{"compound": "Ta2MoC2Si", "space_group": "I4mm", "method": "MACE-MPA-0 (machine-learned potential)", "heat of formation [eV per atom]": -0.2}